{"compound": "orthorhombic Hf3TiSb2(011)", "space_group": "Immm, orthorhombic", "system": "terminated by half a layer of Sb over Ti", "method": "r²SCAN", "workfunction [eV]": 3.99}
{"compound": "cubic Mg13Al14(310)", "space_group": "Im-3m, cubic", "system": "terminated by Al over 2 Al (out of MgAl3), Mg, Mg2Al2, MgAl (out of MgAl3) and 2 Mg", "method": "r²SCAN", "workfunction [eV]": 3.87}
{"compound": "cubic Co4SnSb12(211)", "space_group": "Im-3, cubic", "system": "terminated by Co2SnSb2 over 2 Sb", "method": "r²SCAN", "workfunction [eV]": 4.40}
{"compound": "rhombohedral La2Rh3Ir(0001)", "space_group": "R-3m, rhombohedral", "system": "terminated by La over 3 Rh", "method": "r²SCAN", "workfunction [eV]": 2.00}